First-principles data

Crystal, Space group, System, Theory, Calculated band gap [eV]
Sc3NiSi3, C2/m, -4.5% biaxial (001) strain at constant perpendicular cell length, DFT-PBE, 0.00